Simulation summary

At the PBEsol level, the MgZnSi<sub>2</sub>O<sub>6</sub> (001) surface (C2/c) (t<sub>film</sub> = 5.0 Å) shows an ionisation energy of 6.0 eV. According to r²SCAN, the monoclinic aluminum niobate (001) surface (t<sub>film</sub> = 6.2 Å) has an ionisation energy of 7.1 eV.